Sc₆Mg₃Pd₅Si₄ (space group P6̄2m)
functional: the learned potential PET-MAD, at its own relaxed structure and not DFT's
MLIP-optimized volume: 17.89 Å³/atom
MLIP formation energy of the MLIP-relaxed structure: -0.774 eV atom⁻¹
energy above hull after MLIP-only relaxation: 93 meV atom⁻¹